Relaxed structures from a DFT study of interstitial H at the Sb core of the 90° Shockley partial in GaSb (F-43m)

They can include metastable forms and reference structures, such as a clean host or a free molecule. Learned potentials proposed many of the starting structures, and made any amorphous part.

The defect in the dipole's cell (Ga288HSb288, charge -1), relaxed in r2SCAN:
577
Lattice="21.2393 -21.3152 0.0118 23.7565 21.3152 -0.032 0 0 17.3492" pbc="T T T"
Sb 11.872 -11.124 0.006
Sb 19.435 -11.106 0.002
Sb 26.92 -11.077 -0.002
Ga 21.947 -10.217 0.001
Sb 21.984 -7.558 0.006
Sb 29.432 -7.56 -0.003
Ga 24.491 -6.661 0.003
Ga 31.926 -6.708 0.014
Ga 9.306 -6.627 0.008
Sb 39.255 -4.164 0.002
Sb 31.986 -4.064 0.032
Sb 9.218 -3.962 0.011
Sb 24.611 -4.004 0.009
Ga 4.157 -3.105 0.008
Ga 19.657 -3.122 0.002
Ga 27.117 -3.095 0.002
Sb 20.007 -0.474 0.004
Sb 27.412 -0.444 0.003
Ga 1.251 0.446 0.028
Ga 22.52 0.445 -0.008
Sb 22.842 3.093 0.001
Sb 30.379 3.099 0.01
Sb 15.51 3.227 -0.002
Ga 17.99 4.043 0
Ga 25.364 4.004 0.005
Sb 33.055 6.61 0.019
Sb 18.063 6.675 0
Sb 25.491 6.662 -0.001
Ga 35.598 7.488 -0.025
Ga 20.548 7.551 -0.006
Ga 28.01 7.551 0.004
Sb 20.577 10.195 -0.007
Sb 28.057 10.213 -0.007
Ga 15.609 11.044 0.01
Ga 23.061 11.098 -0.015
Ga 30.575 11.099 0.001
Sb 15.59 13.678 0.038
Sb 23.03 13.753 -0.022
Sb 30.555 13.768 -0.015
Ga 18.077 14.524 -0.009
Ga 25.52 14.651 -0.022
Ga 20.432 18.161 -0.023
Ga 34.48 -3.254 0.128
Sb 3.789 -0.449 0.093
Ga 8.603 0.428 0.072
Ga 32.976 3.923 0.052
Ga 14.947 0.666 0.342
Sb 34.854 -0.653 0.453
Ga 12.658 0.657 1.339
Sb 37.539 -0.641 1.86
Sb 13.232 -3.871 1.998
Sb 11.87 3.149 2.021
Sb 28.186 -14.622 2.149
Sb 30.627 -11.096 2.142
Ga 13.175 -6.562 2.087
Ga 37.997 -3.241 2.127
Ga 15.861 -3.057 2.142
Sb 31.03 -0.483 2.14
Ga 36.899 3.821 2.137
Ga 7.027 4.054 2.117
Ga 14.28 4.142 2.131
Sb 36.867 6.538 2.134
Ga 9.414 7.592 2.093
Sb 21.678 17.272 2.141
Ga 24.142 18.185 2.141
Sb 18.372 -18.205 2.156
Ga 20.863 -17.301 2.167
Sb 20.743 -14.649 2.166
Ga 15.638 -13.819 2.166
Ga 23.237 -13.761 2.167
Sb 15.643 -11.127 2.161
Sb 23.198 -11.106 2.167
Ga 33.128 -10.286 2.157
Ga 10.619 -10.177 2.179
Ga 18.168 -10.224 2.174
Ga 25.688 -10.205 2.17
Sb 33.121 -7.662 2.163
Sb 18.21 -7.55 2.183
Sb 25.716 -7.555 2.171
Sb 10.637 -7.477 2.17
Ga 35.597 -6.812 2.245
Ga 20.739 -6.671 2.178
Ga 28.211 -6.671 2.163
Sb 5.464 -3.968 2.186
Sb 20.864 -4.008 2.188
Sb 28.304 -4.018 2.167
Ga 23.39 -3.105 2.177
Ga 30.796 -3.142 2.185
Ga 7.971 -3.023 2.224
Sb 23.675 -0.451 2.19
Sb 16.41 -0.441 2.245
Ga 18.903 0.431 2.207
Ga 5.094 0.457 2.245
Ga 26.199 0.468 2.166
Ga 42.569 0.47 2.156
Sb 34.245 2.98 2.236
Sb 4.591 3.099 2.163
Sb 19.141 3.087 2.172
Sb 26.597 3.11 2.179
Ga 21.636 3.987 2.174
Ga 29.158 3.991 2.194
Sb 21.758 6.642 2.165
Sb 29.27 6.659 2.177
Sb 14.345 6.752 2.164
Ga 31.817 7.516 2.2
Ga 16.842 7.55 2.167
Ga 24.254 7.555 2.167
Sb 16.855 10.181 2.173
Sb 24.303 10.214 2.159
Sb 31.857 10.207 2.171
Ga 19.337 11.058 2.169
Ga 26.806 11.115 2.16
Sb 19.311 13.698 2.17
Sb 26.791 13.777 2.151
Ga 21.776 14.621 2.151
Ga 29.298 14.683 2.157
Sb 23.818 20.846 2.16
Sb 35.565 -4.184 2.318
Sb 7.684 -0.359 2.411
Ga 33.522 0.389 2.487
Sb 12.671 -0.387 3.871
Ga 38.675 0.429 4.121
Ga 12.085 -2.983 4.222
Sb 41.255 -0.474 4.227
Ga 10.666 4.107 4.219
Sb 10.651 6.736 4.248
Sb 22.119 -18.208 4.338
Ga 24.596 -17.308 4.343
Sb 16.96 -14.666 4.329
Sb 24.475 -14.659 4.337
Ga 19.472 -13.773 4.334
Ga 26.954 -13.768 4.333
Sb 11.878 -11.123 4.34
Sb 19.443 -11.112 4.336
Sb 26.905 -11.123 4.334
Ga 29.387 -10.251 4.319
Ga 14.39 -10.174 4.32
Ga 21.952 -10.224 4.337
Sb 21.99 -7.565 4.34
Sb 29.383 -7.62 4.331
Sb 14.411 -7.479 4.297
Ga 31.883 -6.843 4.328
Ga 24.493 -6.663 4.339
Ga 9.393 -6.505 4.348
Sb 31.879 -4.228 4.327
Sb 39.22 -4.066 4.32
Sb 24.612 -4.008 4.34
Ga 4.127 -3.116 4.343
Ga 27.116 -3.108 4.336
Sb 27.374 -0.454 4.337
Ga 29.87 0.435 4.297
Ga 1.27 0.459 4.331
Sb 15.427 3.093 4.277
Sb 22.849 3.094 4.346
Sb 38.307 3.072 4.286
Sb 8.199 3.225 4.321
Ga 17.915 3.968 4.333
Ga 25.369 4.009 4.344
Ga 40.828 3.988 4.288
Sb 18.032 6.62 4.332
Sb 25.501 6.672 4.335
Ga 20.521 7.511 4.334
Ga 35.618 7.489 4.315
Ga 13.125 7.597 4.333
Ga 28.021 7.574 4.336
Sb 13.119 10.219 4.337
Sb 20.566 10.161 4.33
Sb 28.082 10.243 4.327
Ga 15.622 11.024 4.349
Ga 23.047 11.082 4.328
Ga 30.605 11.152 4.328
Sb 23.022 13.738 4.32
Sb 30.622 13.838 4.319
Ga 18.057 14.598 4.322
Ga 25.508 14.637 4.318
Sb 25.403 17.292 4.311
Ga 20.42 18.192 4.29
Ga 16.958 -6.621 4.351
Sb 17.047 -3.948 4.365
Sb 9.42 -3.794 4.352
Ga 19.622 -3.099 4.356
Sb 3.774 -0.458 4.35
Sb 19.967 -0.451 4.441
Ga 15.155 0.42 4.395
Ga 22.506 0.445 4.394
Sb 30.415 3.06 4.363
Ga 33.046 3.879 4.426
Sb 33.079 6.581 4.381
Sb 15.609 13.65 4.374
Ga 34.299 -3.297 4.486
Ga 8.795 0.66 4.685
Sb 33.803 -0.702 4.966
Ga 11.075 0.649 5.692
Sb 31.193 -0.658 6.301
Sb 37.702 -0.506 6.361
Ga 42.497 0.446 6.416
Sb 11.812 3.14 6.368
Ga 9.423 7.576 6.439
Sb 18.35 -18.216 6.499
Ga 20.847 -17.317 6.507
Sb 20.732 -14.66 6.509
Sb 28.183 -14.613 6.518
Ga 15.695 -13.758 6.498
Ga 23.229 -13.773 6.51
Sb 15.672 -11.086 6.486
Sb 23.189 -11.116 6.51
Sb 30.63 -11.103 6.486
Ga 10.622 -10.178 6.509
Ga 18.194 -10.208 6.503
Ga 25.679 -10.221 6.502
Ga 33.117 -10.248 6.517
Sb 25.703 -7.571 6.509
Sb 33.112 -7.623 6.525
Sb 10.637 -7.481 6.513
Sb 18.233 -7.545 6.502
Ga 35.605 -6.813 6.546
Ga 20.758 -6.667 6.509
Ga 28.197 -6.704 6.504
Ga 13.172 -6.564 6.488
Sb 28.266 -4.06 6.51
Sb 5.438 -4.001 6.501
Sb 20.886 -4.009 6.509
Sb 13.221 -3.872 6.479
Ga 30.759 -3.259 6.484
Ga 37.969 -3.173 6.472
Ga 7.933 -3.053 6.501
Ga 23.414 -3.107 6.515
Sb 23.752 -0.459 6.535
Ga 26.262 0.471 6.529
Sb 4.587 3.113 6.505
Sb 19.112 3.079 6.512
Sb 26.607 3.117 6.512
Ga 14.297 4.002 6.463
Ga 21.621 3.973 6.508
Ga 29.159 4.002 6.501
Ga 37.027 3.967 6.497
Ga 7.034 4.068 6.517
Sb 21.751 6.631 6.503
Sb 36.943 6.64 6.482
Sb 14.323 6.652 6.484
Sb 29.271 6.668 6.503
Ga 16.815 7.508 6.499
Ga 24.249 7.543 6.501
Ga 31.81 7.544 6.516
Sb 16.847 10.145 6.51
Sb 24.299 10.202 6.495
Sb 31.855 10.225 6.498
Ga 19.326 11.049 6.488
Ga 26.801 11.1 6.494
Sb 19.306 13.696 6.473
Sb 26.78 13.759 6.486
Ga 21.769 14.635 6.48
Ga 29.283 14.657 6.48
Sb 21.667 17.293 6.466
Ga 24.137 18.203 6.472
Sb 23.81 20.864 6.455
Sb 35.576 -4.187 6.59
Ga 15.814 -3.016 6.558
Sb 7.345 -0.436 6.609
Ga 18.668 0.438 6.601
Ga 4.868 0.453 6.555
Sb 34.506 3.047 6.59
Sb 16.066 -0.356 6.747
Ga 35.262 0.469 6.815
Sb 11.074 -0.416 8.2
Ga 11.717 -3.011 8.549
Ga 38.897 0.413 8.519
Sb 14.449 -7.526 8.635
Sb 39.225 -4.115 8.611
Sb 27.572 -0.455 8.626
Sb 41.389 -0.478 8.618
Ga 30.164 0.45 8.614
Sb 30.465 3.098 8.639
Ga 10.68 4.088 8.557
Sb 10.641 6.716 8.607
Ga 13.124 7.563 8.649
Ga 18.063 14.56 8.633
Sb 25.418 17.312 8.642
Ga 20.415 18.174 8.634
Sb 22.108 -18.213 8.682
Ga 24.585 -17.312 8.682
Sb 16.964 -14.654 8.674
Sb 24.481 -14.655 8.68
Ga 19.473 -13.762 8.68
Ga 26.948 -13.719 8.675
Sb 11.881 -11.107 8.682
Sb 19.443 -11.098 8.68
Sb 26.919 -11.077 8.674
Ga 14.405 -10.205 8.661
Ga 21.953 -10.213 8.68
Ga 29.411 -10.203 8.654
Sb 21.992 -7.552 8.685
Sb 29.433 -7.559 8.673
Ga 16.988 -6.655 8.674
Ga 24.502 -6.657 8.683
Ga 31.926 -6.696 8.692
Ga 9.308 -6.628 8.684
Sb 9.219 -3.962 8.688
Sb 17.113 -3.994 8.672
Sb 24.628 -3.997 8.688
Sb 31.978 -4.049 8.691
Ga 4.155 -3.102 8.682
Ga 19.666 -3.117 8.684
Ga 27.142 -3.096 8.685
Sb 20.022 -0.47 8.69
Ga 1.236 0.446 8.701
Ga 8.604 0.429 8.749
Ga 22.543 0.442 8.688
Sb 38.33 3.042 8.658
Sb 8.262 3.107 8.655
Sb 22.846 3.092 8.678
Sb 15.508 3.227 8.675
Ga 33.067 3.919 8.705
Ga 17.985 4.047 8.678
Ga 25.367 4.002 8.676
Ga 40.826 3.997 8.652
Sb 33.087 6.61 8.667
Sb 18.059 6.678 8.676
Sb 25.492 6.661 8.672
Ga 28.012 7.548 8.671
Ga 35.623 7.511 8.652
Ga 20.544 7.552 8.666
Sb 13.118 10.192 8.662
Sb 20.576 10.195 8.659
Sb 28.059 10.212 8.665
Ga 15.616 11.019 8.675
Ga 23.059 11.104 8.66
Ga 30.575 11.104 8.667
Sb 15.601 13.645 8.693
Sb 23.028 13.758 8.651
Sb 30.556 13.771 8.657
Ga 25.518 14.656 8.652
Ga 34.487 -3.278 8.805
Sb 3.779 -0.447 8.766
Ga 14.942 0.668 9.02
Sb 34.975 -0.682 9.198
Ga 12.655 0.658 10.017
Sb 37.605 -0.702 10.537
Sb 13.232 -3.87 10.675
Sb 11.869 3.149 10.696
Sb 18.364 -18.214 10.847
Sb 20.74 -14.651 10.847
Sb 28.185 -14.619 10.826
Ga 15.643 -13.815 10.844
Ga 23.236 -13.76 10.846
Sb 15.648 -11.124 10.839
Sb 23.202 -11.104 10.845
Sb 30.623 -11.09 10.822
Ga 33.117 -10.265 10.841
Ga 25.693 -10.198 10.848
Sb 10.638 -7.476 10.847
Ga 28.227 -6.656 10.844
Ga 13.177 -6.56 10.764
Ga 38.006 -3.314 10.796
Ga 15.861 -3.056 10.818
Ga 26.338 0.451 10.825
Ga 42.523 0.453 10.809
Sb 4.591 3.1 10.838
Sb 19.14 3.091 10.847
Sb 26.625 3.105 10.832
Ga 36.888 3.832 10.815
Ga 21.636 3.992 10.846
Ga 29.185 3.972 10.83
Ga 7.026 4.056 10.793
Ga 14.278 4.143 10.807
Sb 36.873 6.547 10.814
Sb 21.757 6.647 10.837
Sb 29.283 6.647 10.828
Sb 14.345 6.752 10.841
Ga 31.822 7.525 10.842
Ga 9.411 7.597 10.772
Ga 16.841 7.552 10.845
Ga 24.254 7.556 10.838
Sb 24.302 10.215 10.831
Sb 31.859 10.213 10.83
Ga 19.334 11.062 10.827
Ga 26.806 11.115 10.83
Sb 19.306 13.701 10.809
Sb 26.789 13.777 10.824
Ga 21.77 14.627 10.819
Ga 29.297 14.682 10.83
Sb 21.666 17.279 10.802
Ga 24.13 18.189 10.807
Sb 23.786 20.847 10.822
Ga 20.856 -17.305 10.852
Ga 10.623 -10.176 10.857
Ga 18.172 -10.22 10.851
Sb 33.11 -7.636 10.856
Sb 18.217 -7.545 10.861
Sb 25.731 -7.546 10.85
Ga 35.609 -6.866 10.893
Ga 20.748 -6.665 10.856
Sb 5.46 -3.969 10.86
Sb 20.882 -4.002 10.866
Sb 28.338 -4.001 10.853
Ga 23.415 -3.098 10.859
Ga 30.839 -3.128 10.875
Ga 7.968 -3.024 10.898
Sb 23.767 -0.451 10.856
Sb 31.167 -0.48 10.868
Sb 16.409 -0.44 10.919
Ga 18.9 0.436 10.881
Ga 5.088 0.457 10.919
Sb 34.247 3.014 10.917
Sb 16.853 10.182 10.851
Sb 35.586 -4.26 10.966
Sb 7.679 -0.36 11.085
Ga 33.639 0.411 11.185
Sb 12.667 -0.387 12.545
Ga 38.626 0.392 12.795
Ga 12.082 -2.983 12.897
Sb 41.253 -0.474 12.922
Ga 10.666 4.108 12.894
Sb 10.651 6.736 12.922
Sb 22.124 -18.207 13.014
Ga 24.6 -17.301 13.019
Sb 16.941 -14.693 13.009
Sb 24.484 -14.649 13.013
Ga 19.456 -13.786 13.014
Ga 26.963 -13.748 13.009
Sb 11.879 -11.128 13.02
Sb 19.439 -11.121 13.012
Sb 26.926 -11.097 13.011
Ga 14.388 -10.178 12.997
Ga 21.95 -10.225 13.014
Ga 29.408 -10.204 12.998
Sb 21.998 -7.564 13.016
Sb 29.43 -7.561 13.013
Sb 14.412 -7.481 12.973
Ga 24.505 -6.654 13.018
Ga 31.923 -6.709 13.023
Ga 16.958 -6.622 13.026
Ga 9.39 -6.507 13.023
Sb 31.991 -4.069 13.04
Sb 39.259 -4.134 12.971
Sb 24.642 -3.998 13.021
Sb 17.05 -3.948 13.038
Sb 9.417 -3.795 13.027
Ga 4.12 -3.119 13.016
Ga 19.625 -3.097 13.026
Ga 27.156 -3.091 13.027
Sb 3.763 -0.46 13.019
Sb 27.49 -0.443 13.036
Ga 22.533 0.444 13.039
Ga 1.255 0.455 12.994
Sb 38.248 3.029 12.979
Sb 15.428 3.093 12.95
Sb 22.859 3.095 13.009
Sb 30.407 3.103 13.032
Sb 8.2 3.225 12.995
Ga 17.915 3.973 13.008
Ga 25.383 4.002 13.003
Ga 40.786 3.954 12.977
Sb 18.031 6.626 13.011
Sb 33.062 6.631 13.036
Sb 25.507 6.667 13
Ga 20.52 7.519 13.005
Ga 35.614 7.482 12.996
Ga 13.123 7.6 13.007
Ga 28.029 7.562 12.996
Sb 13.118 10.222 13.01
Sb 20.561 10.17 12.997
Sb 28.083 10.235 12.993
Ga 15.621 11.027 13.03
Ga 23.045 11.084 13
Ga 30.606 11.145 12.997
Sb 23.015 13.74 12.991
Sb 30.62 13.833 12.991
Ga 18.072 14.548 12.983
Ga 25.503 14.637 12.99
Sb 25.393 17.292 12.98
Ga 20.431 18.195 12.966
Ga 34.443 -3.147 13.087
Sb 19.985 -0.451 13.1
Ga 15.151 0.42 13.067
Ga 30.025 0.462 13.055
Ga 32.993 3.955 13.075
Sb 15.607 13.649 13.054
Sb 35.022 -0.59 13.163
Ga 8.793 0.66 13.359
Ga 11.074 0.649 14.366
Sb 11.813 3.139 15.042
Sb 38.011 -0.702 15.122
Ga 42.519 0.435 15.092
Ga 14.299 4 15.136
Ga 9.426 7.582 15.111
Sb 21.668 17.287 15.144
Sb 23.825 20.861 15.138
Sb 18.349 -18.228 15.173
Ga 20.846 -17.318 15.18
Sb 20.735 -14.66 15.183
Sb 28.187 -14.609 15.192
Ga 15.637 -13.822 15.173
Ga 23.233 -13.766 15.183
Sb 15.645 -11.131 15.16
Sb 23.199 -11.107 15.184
Sb 30.635 -11.094 15.158
Ga 10.618 -10.181 15.186
Ga 18.17 -10.235 15.176
Ga 25.691 -10.199 15.176
Ga 33.12 -10.235 15.186
Sb 18.221 -7.565 15.174
Sb 33.123 -7.607 15.194
Sb 10.634 -7.483 15.188
Sb 25.729 -7.545 15.186
Ga 35.61 -6.778 15.227
Ga 20.748 -6.677 15.179
Ga 28.227 -6.65 15.182
Ga 13.17 -6.566 15.161
Sb 5.434 -4.005 15.174
Sb 20.88 -4.017 15.178
Sb 28.343 -3.997 15.2
Sb 13.219 -3.873 15.152
Ga 38.054 -3.346 15.168
Ga 7.929 -3.054 15.174
Ga 23.408 -3.111 15.181
Ga 30.847 -3.115 15.206
Ga 15.813 -3.017 15.229
Sb 23.744 -0.461 15.191
Sb 31.239 -0.478 15.238
Ga 4.863 0.452 15.223
Ga 26.249 0.471 15.176
Sb 4.592 3.113 15.178
Sb 19.117 3.079 15.181
Sb 26.597 3.118 15.184
Ga 36.876 3.808 15.178
Ga 21.628 3.975 15.175
Ga 29.142 4.015 15.187
Ga 7.037 4.07 15.19
Sb 36.874 6.53 15.163
Sb 14.325 6.65 15.155
Sb 21.752 6.636 15.173
Sb 29.263 6.676 15.179
Ga 16.814 7.515 15.179
Ga 24.254 7.539 15.17
Ga 31.802 7.548 15.198
Sb 16.844 10.155 15.195
Sb 24.299 10.199 15.165
Sb 31.85 10.227 15.177
Ga 19.329 11.044 15.168
Ga 26.803 11.093 15.164
Sb 19.306 13.685 15.158
Sb 26.778 13.755 15.156
Ga 21.768 14.63 15.158
Ga 29.282 14.651 15.154
Ga 24.136 18.198 15.151
Sb 35.583 -4.153 15.25
Sb 7.341 -0.438 15.281
Ga 33.837 0.324 15.335
Ga 18.672 0.438 15.26
Sb 34.251 2.988 15.251
Sb 16.068 -0.357 15.414
H 36.429 -0.387 15.703
Sb 11.074 -0.417 16.873
Ga 11.716 -3.011 17.222
Ga 10.681 4.087 17.23
Sb 16.952 -14.665 17.344
Ga 19.465 -13.768 17.35
Ga 26.95 -13.718 17.348
Ga 14.394 -10.218 17.331
Ga 29.412 -10.204 17.326
Sb 14.443 -7.536 17.306
Ga 16.981 -6.663 17.345
Sb 17.106 -4 17.342
Sb 41.462 -0.485 17.328
Ga 38.991 0.411 17.298
Ga 29.927 0.467 17.306
Sb 38.312 3.009 17.318
Sb 8.264 3.107 17.328
Ga 40.809 3.99 17.309
Sb 10.644 6.715 17.278
Ga 13.128 7.559 17.318
Sb 13.122 10.187 17.324
Sb 25.42 17.308 17.318
Sb 22.114 -18.214 17.351
Ga 24.589 -17.312 17.353
Sb 24.484 -14.655 17.351
